Computed values

[PET-OMAD-S (machine-learned potential)] SnIn5Ni6 (space group R32, No. 155), +2.25% shear strain between [0001] and [1-100] (remark: without LO-TO splitting): maximum zone-center phonon frequency (no LO-TO splitting) = 233 cm-1
[MACE-MPA-0 (machine-learned potential)] WTa2C2Si (space group I4mm, No. 107) (remark: without LO-TO splitting): maximum zone-center phonon frequency (no LO-TO splitting) = 557 cm-1
[PBEsol] AlInO2 (space group I4mm) (remark: without LO-TO splitting): maximum zone-center phonon frequency (no LO-TO splitting) = 619 cm-1
[PBEsol] Al2MnV (space group F-43m, No. 216), -3% uniaxial strain along [110], other dimensions held (remark: without LO-TO splitting): maximum zone-center phonon frequency (no LO-TO splitting) = 448 cm-1
[r2SCAN] In2CaO4 (space group Cmcm, No. 63) (remark: without LO-TO splitting): maximum zone-center phonon frequency (no LO-TO splitting) = 633 cm-1
[r2SCAN] Ga2In2Sc4SrBa (space group Amm2, No. 38) (remark: without LO-TO splitting): maximum zone-center phonon frequency (no LO-TO splitting) = 214 cm-1
[PET-OMAD-S (machine-learned potential)] SrAg2Al3 (space group P6/mmm) (remark: without LO-TO splitting): maximum zone-center phonon frequency (no LO-TO splitting) = 346 cm-1
[SevenNet-0 (machine-learned potential)] Sc2AgIn (space group Fm-3m) (remark: without LO-TO splitting): maximum zone-center phonon frequency (no LO-TO splitting) = 154 cm-1
[PET-OMAD-S (machine-learned potential)] Au2AgZn (space group P4/mmm), at 12 GPa (remark: without LO-TO splitting): maximum zone-center phonon frequency (no LO-TO splitting) = 215 cm-1
[r²SCAN+D3(BJ)] TiTe2 (space group R3m, No. 160) (remark: without LO-TO splitting): maximum zone-center phonon frequency (no LO-TO splitting) = 275 cm-1
[PBEsol] Bi2YLa (space group R-3m, No. 166), +1% biaxial strain in the (10-10) plane, other dimensions held (remark: without LO-TO splitting): maximum zone-center phonon frequency (no LO-TO splitting) = 153 cm-1
[PBEsol] Ag3LiNa2C6 (space group R32, No. 155), +1.5% uniaxial strain along [11-20] (remark: without LO-TO splitting): maximum zone-center phonon frequency (no LO-TO splitting) = 1977 cm-1
[HSE06] Zn3Pd2Sc (space group P6/mmm, No. 191) (remark: without LO-TO splitting): maximum zone-center phonon frequency (no LO-TO splitting) = 284 cm-1
[HSE06] CrNi2 (space group P63/mmc) (remark: doubtful: the cell isn't fully relaxed; without LO-TO splitting): maximum zone-center phonon frequency (no LO-TO splitting) = 292 cm-1
[MACE-MPA-0 (machine-learned potential)] AlFe2Si (space group P4/mmm, No. 123), -2.4% biaxial strain in the (100) plane (remark: without LO-TO splitting): maximum zone-center phonon frequency (no LO-TO splitting) = 382 cm-1
[rVV10] CF5NS2 (space group P-1, No. 2), at 2 GPa (remark: without LO-TO splitting): maximum zone-center phonon frequency (no LO-TO splitting) = 1881 cm-1
[r2SCAN] TaKF6 (space group R-3, No. 148), on the lattice of TlTaF6 (remark: without LO-TO splitting): maximum zone-center phonon frequency (no LO-TO splitting) = 679 cm-1
[r2SCAN] SnMnSr2O6 (space group I4/m, No. 87), +2.4% biaxial strain in the (001) plane, other dimensions held (remark: without LO-TO splitting): maximum zone-center phonon frequency (no LO-TO splitting) = 735 cm-1
[r2SCAN] TiB (space group Pnma) (remark: without LO-TO splitting): maximum zone-center phonon frequency (no LO-TO splitting) = 774 cm-1
[r2SCAN] HfNb3PdIn (space group P1) (remark: without LO-TO splitting): maximum zone-center phonon frequency (no LO-TO splitting) = 228 cm-1
[r2SCAN] TaAu5 (space group C2/m), +3% biaxial strain in the (001) plane (remark: without LO-TO splitting): maximum zone-center phonon frequency (no LO-TO splitting) = 149 cm-1
[HSE06] ordered Ge0.5Si2.5C (space group Pmm2, No. 25), +2.4% uniaxial strain along [100] (remark: without LO-TO splitting): maximum zone-center phonon frequency (no LO-TO splitting) = 681 cm-1
[r2SCAN] CuSrH3 (space group Cmc21, No. 36), at 5 GPa (remark: without LO-TO splitting): maximum zone-center phonon frequency (no LO-TO splitting) = 1638 cm-1
[PBEsol] In3Co2Ti3 (space group P-62m, No. 189), on the lattice of Zr3Co2In3 (remark: without LO-TO splitting): maximum zone-center phonon frequency (no LO-TO splitting) = 221 cm-1